Simulation summary

[r2SCAN+rVV10] Ru2Ag3As5 [I4/mmm]: energy of formation = 0.04 eV/atom
[DFT-r2SCAN] Cs4SnGe8 [Pmn21]: energy of formation = -0.22 eV/atom
[DFT-HSE06] CeMnCl6 [P2/c]: energy of formation = -1.81 eV/atom
[DFT-HSE06] AuCrS2 [P63/mmc]: energy of formation = -0.76 eV/atom
[r2SCAN+rVV10] BaSb2O6 [P-31m]: energy of formation = -2.13 eV/atom
[DFT-r2SCAN] Ti3MoMn4 [Im-3m]: energy of formation = -0.08 eV/atom
[r2SCAN+rVV10] AuCrSnTe5 [P2/m]: energy of formation = -0.24 eV/atom
[DFT-r2SCAN] PbPtO2 [Imma]: energy of formation = -0.91 eV/atom
[r2SCAN+U] V3O4 [P-1]: energy of formation = -2.39 eV/atom
[DFT-r2SCAN] Fe6H [C2/m]: energy of formation = 0.01 eV/atom
[DFT-r2SCAN] ScMo2N3 [P63/mmc]: energy of formation = -0.96 eV/atom
[DFT-r2SCAN] ScRe3Fe8Be4 [Pm-3m]: energy of formation = 0.10 eV/atom
[r2SCAN+U] BaPbCr2O5 [P-1]: energy of formation = -2.26 eV/atom
[DFT-r2SCAN] WMnCo2 [F-43m]: energy of formation = 0.19 eV/atom
[DFT-r2SCAN] NaPdZn [Amm2]: energy of formation = -0.32 eV/atom
[r2SCAN+U] YCu3GaTc3O12 [R-3]: energy of formation = -1.80 eV/atom
[DFT-r2SCAN] AlSi3 [Pmma]: energy of formation = 0.05 eV/atom
[DFT-r2SCAN] Ir4B [P63/mmc]: energy of formation = -0.08 eV/atom
[r2SCAN+rVV10] Cu2HgRuSe4 [P21/c]: energy of formation = -0.15 eV/atom
[DFT-r2SCAN] Rh2Sn6Ge [P-3m1]: energy of formation = -0.25 eV/atom
[DFT-r2SCAN] ZrSnGe [Cmcm]: energy of formation = -0.49 eV/atom
[DFT-r2SCAN] Zn3GeO5 [Cc]: energy of formation = -1.62 eV/atom
[r2SCAN+rVV10] YBiS3 [P21/m], NM calculation: energy of formation = -1.38 eV/atom
[DFT-r2SCAN] Cu2ZrO5 [P21/m]: energy of formation = -1.73 eV/atom